Ru$_{7}$Ge$_{3}$Si [P$\bar{6}$m2] / DFT-PBEsol / mean atomic volume: 14 Å^3/atom
C$_{12}$H$_{10}$Cl$_{2}$ZnN$_{2}$O$_{4}$ [P$\bar{1}$], +3% [100] uniaxial strain / MS1 / calculated band gap E$_{g}$: 2.9 eV
ordered TiP$_{0.5}$Sb$_{0.5}$ [P6$_{3}$/mmc], +1% [11$\bar{2}$0] uniaxial strain / DFT-r2SCAN / reflectivity R(λ = 589 nm): 42.80 % / index of refraction n for 589 nm light: 3.229 / extinction coefficient at 589 nm: 2.167 / index of refraction n for 193 nm light: 1.793 / extinction coefficient at 193 nm: 2.323
Cd$_{2}$Al$_{2}$Se$_{3}$Te$_{2}$ [P$\bar{3}$m1] / rev-vdW-DF2 / calculated band gap E$_{g}$: 0.9 eV